First-principles data

1. Lu2HfS5 (C2/m): r2SCAN+D4 E_f(V_S) at the surface 4.41 eV